Simulation summary

Formula & Symmetry & Case & Functional & Remark & ²⁹Si isotropic hyperfine coupling constant [MHz] & Anisotropic HF interaction constant b for ²⁹Si (defined by A∥ = a + 2b) [MHz] \\
\hline
4H-SiC & P6₃mc, No. 186 & Ca-on-Si substitution (Ca_Si), 4H polytype, charge -1, spin 1/2, on the quasi-cubic site of Si, about Cs symmetry, nucleus: Si with 4 C at 1.86 to 1.90 Å, 1.86 Å from the atom with the most spin, mean of 3 alike & DD-PBE0 on HSE06 geometries & the isotropic part lacks core polarization & 24.2 & 0.38 \\